First-principles data

[r2SCAN+U shifted to the HSE06 gap] tetragonal Ce1 Mn2 O8 U1 [#82]: real part of the refractive index at 589 nm with the electric field perpendicular to c = 3.28, index of refraction for c-polarized light (589 nm) = 2.75
[HSE06 hybrid DFT] Na2Co(SeO4)2·2H2O [P-1]: max. abs. magnetic moment per Co atom (within atomic spheres) = 2.63 μ_B
[r2SCAN meta-GGA] orthorhombic Ba3 Ge4 Mg4 [#71]: solar absorptivity of the opaque material = 50 %, luminous transmittance of a 10 nm thick film = 16 %, energy width ΔE of the hyperbolic window = 0.00 eV, average interband ε₂ between 800 and 2500 nm = 7.9
[r2SCAN+rVV10] tetragonal Br2 Ca1 Cu1 O2 Sr1 [#107]: formation enthalpy = -2.21 eV/atom
[r2SCAN meta-GGA] rhombohedral As1 K1 P2 Zn4 [#166]: CBM effective mass = 0.32 m_e
[HSE06 hybrid DFT] K2PtTeSe [Imm2]: theoretical E_gap = 1.80 eV
[r2SCAN meta-GGA] monoclinic Ir2 Mg1 Sc8 [#12]: n(Sc 3d) per atom summed over filled states = 1.9, DOS-weighted average of E − E_F over occupied Sc 3d states = -1.44 eV, n(Ir 5d) per atom summed over filled states = 8.1, DOS-weighted average of E − E_F over occupied Ir 5d states = -2.93 eV
[r2SCAN meta-GGA] Ca5In2 [Ibam]: B_0 = 28 GPa
[r2SCAN+U] trigonal Br6 Mg1 Np1 Rb1 [#163]: bromine 4p band centre (filled states only, valence band top at zero) = -2.45 eV
[r2SCAN+rVV10] LiLaBi [P63/mmc]: formation enthalpy = -0.90 eV/atom
[r2SCAN meta-GGA] monoclinic Rb2CmTe3O12 [#12]: E above hull = 0.0 meV per atom, E_coh per atom = 4.16 eV/atom, D_calc = 5.72 g/cm3, total magnetic moment = 0.00 μB per formula unit, ΔE_f with SOC = -1.592 eV/atom
[r2SCAN+rVV10] rhombohedral Ac3 Hf1 K3 S8 [#166]: first-neighbor distance r(Hf–S) = 2.60 Å, first-neighbor distance r(Ac–S) = 2.95 Å, first-neighbor distance r(K–S) = 3.20 Å